Simulation summary

tetragonal Au8Ir (I4/mmm, no. 139) / r²SCAN / ρ × λ (worst axis) 10.9 ×10⁻¹⁶ Ω m²
orthorhombic Y2C (diyttrium carbide) (Cmcm, no. 63) / r²SCAN / mean imaginary dielectric constant ε₂ due to interband transitions at wavelengths of 800 to 2500 nm 13
monoclinic TcSrBr6 (C2/m, no. 12) / r2SCAN+rVV10 / n(Tc 4d) per atom summed over filled states 5.3 / barycentre of the filled part of the Tc 4d band referenced to the valence band edge E_v -2.84 eV / n(Br 4p) per atom summed over filled states 5.4 / barycentre of the filled part of the Br 4p band referenced to the valence band edge E_v -1.83 eV
LuZrF7 (P21) / r²SCAN / n(F 2p) per atom summed over filled states 5.5 / barycentre of the filled part of the F 2p band referenced to the valence band edge E_v -2.11 eV